Computed values

According to DFT-r2SCAN, the Zr$_{\mathrm{Ti}}$ defect in cubic intermetallic TiVFeCo [F$\bar{4}$3m, no. 216] (1 of 8 replaced) (remark: doubtful) has an average DOS within approximately ±0.4 eV of the Fermi level of 0.790 states/eV per atom, a spin polarization near E$_{F}$ of 49.28 %, a total spin moment m$_{s}$ of the cell of 14.1 Bohr magnetons and a largest on-site spin moment of 1.708 Bohr magnetons. At the HISS+SOC level, orthorhombic YRu$_{2}$AsP [Fmm2, no. 42] shows an average DOS within approximately ±0.4 eV of the Fermi level of 0.242 states/eV per atom. At the BLYP level, the Pd$_{\mathrm{Si}}$ (q = 0) defect in triclinic Pd$_{8}$Si$_{2}$S [P$\bar{1}$, no. 2] (33-atom host supercell) shows an average DOS within approximately ±0.4 eV of the Fermi level of 0.481 states/eV per atom. At the r2SCAN+SOC level, Cd substituting for Al (next to 3 Ag and 9 Al) in AgAl [R-3m] (1 in 16) shows an average DOS within approximately ±0.4 eV of the Fermi level of 0.275 states/eV per atom. At the DFT-r2SCAN level, the B$_{\mathrm{C}}$ defect (site 2 of 2) in rhombohedral Ti$_{5}$C$_{4}$N [R$\bar{3}$m, no. 166] (1 of 16 replaced) shows an average DOS within approximately ±0.4 eV of the Fermi level of 0.189 states/eV per atom. According to DFT-HSE06, the Va$_{\mathrm{Pd}}$ (q = 0) defect (site 2 of 2) in orthorhombic barium palladium germanide (BaPd$_{3}$Ge) [Imma, no. 74] (30-atom host supercell) has an average DOS within approximately ±0.4 eV of the Fermi level of 0.348 states/eV per atom. According to TM, tetragonal intermetallic HfZrGa$_{6}$ [P4/mmm, no. 123] has an average DOS within approximately ±0.4 eV of the Fermi level of 0.399 states/eV per atom. According to rMS-RPBEl, the Al$_{\mathrm{Ni}}$ (q = 0) defect in cubic intermetallic FeCoNiAl [F$\bar{4}$3m, no. 216] (32-atom host supercell) has an average DOS within approximately ±0.4 eV of the Fermi level of 0.720 states/eV per atom, a spin polarization near E$_{F}$ of -56.76 %, a total spin moment m$_{s}$ of the cell of 39.16 Bohr magnetons and a largest on-site spin moment of 2.971 Bohr magnetons. According to r2SCAN+rVV10, tetragonal intermetallic Sc$_{2}$NiIn$_{8}$ [P4/mmm, no. 123] has an average DOS within approximately ±0.4 eV of the Fermi level of 0.368 states/eV per atom. According to r2SCAN+SOC, the Zr$_{\mathrm{Au}}$ defect in cubic intermetallic AuCu [Pm$\bar{3}$m, no. 221] (1 of 16 replaced) has an average DOS within approximately ±0.4 eV of the Fermi level of 0.294 states/eV per atom. According to AM05, the H$_{\mathrm{i}}$ (q = 0) defect in hexagonal intermetallic YPt$_{3}$Ni$_{2}$ [P6/mmm, no. 191] (36-atom host supercell) has an average DOS within approximately ±0.4 eV of the Fermi level of 0.871 states/eV per atom. At the DFT-r2SCAN level, rhombohedral Zr$_{4}$CuC$_{2}$N [R$\bar{3}$m, no. 166] shows an average DOS within approximately ±0.4 eV of the Fermi level of 0.462 states/eV per atom. According to DFT (LDA), I substituting for Se (site 3 of 5) in Mo3VSe7Te [Cm] (1 in 28) has an average DOS within approximately ±0.4 eV of the Fermi level of 0.407 states/eV per atom. According to optB88-vdW, orthorhombic intermetallic Ti$_{5}$TaAl$_{6}$ [Cmmm, no. 65] has an average DOS within approximately ±0.4 eV of the Fermi level of 0.782 states/eV per atom. According to DFT-PBEsol, the In$_{\mathrm{Sc}}$ (q = 0) defect (10-fold site) in tetragonal scandium indium oxide (Sc$_{4}$In$_{2}$O) [I4/mmm, no. 139] (35-atom host supercell) has an average DOS within approximately ±0.4 eV of the Fermi level of 0.566 states/eV per atom. According to WC, the Cl$_{\mathrm{S}}$ defect in hexagonal titanium sulfide (TiS) [P$\bar{6}$m2, no. 187] (1 of 27 replaced) has an average DOS within approximately ±0.4 eV of the Fermi level of 0.350 states/eV per atom. According to DFT-PBEsol, monoclinic hafnium titanium nitride (Hf$_{5}$TiN$_{5}$) [C2/m, no. 12] has an average DOS within approximately ±0.4 eV of the Fermi level of 0.388 states/eV per atom. According to DFT-r2SCAN, Nb substituting for Ti (3-fold site) in Ti4GaC3 [P63/mmc] (12.5% Nb) has an average DOS within approximately ±0.4 eV of the Fermi level of 0.276 states/eV per atom. According to DFT-PBEsol, the Zn$_{\mathrm{Co}}$ defect in tetragonal intermetallic Fe$_{3}$Co$_{4}$Al [P4/mmm, no. 123] (1 of 16 replaced) has an average DOS within approximately ±0.4 eV of the Fermi level of 0.709 states/eV per atom, a spin polarization near E$_{F}$ of -46.41 %, a total spin moment m$_{s}$ of the cell of 54.28 Bohr magnetons and a largest on-site spin moment of 2.771 Bohr magnetons. According to DFT-r2SCAN, a neutral Hf vacancy (next to 6 C) in Hf4BC3 [Pm-3m] (32-atom cell) has an average DOS within approximately ±0.4 eV of the Fermi level of 0.345 states/eV per atom. At the DFT-r2SCAN level, Hf2Nb16C15 [C2/m] (middle pair) shows an average DOS within approximately ±0.4 eV of the Fermi level of 0.301 states/eV per atom and a pair binding energy (negative = bound) of 0.030 eV. According to r2SCAN+D3(BJ), the W$_{\mathrm{Nb}}$ (q = 0) defect in orthorhombic tantalum niobium tungsten selenide (TaNb$_{2}$WSe$_{8}$) [Imm2, no. 44] (24-atom host supercell) (remark: doubtful: the cell's symmetry or starting geometry may have kept it from a lower structure) has an average DOS within approximately ±0.4 eV of the Fermi level of 0.489 states/eV per atom. At the r2SCAN+SOC level, tetragonal intermetallic TiTa$_{2}$Mo$_{5}$ [I4/mmm, no. 139] shows an average DOS within approximately ±0.4 eV of the Fermi level of 0.795 states/eV per atom. According to BEEF-vdW, the Rh$_{\mathrm{Pd}}$ (q = 0) defect in delafossite RhPdO$_{2}$ (28-atom host supercell) has an average DOS within approximately ±0.4 eV of the Fermi level of 0.370 states/eV per atom.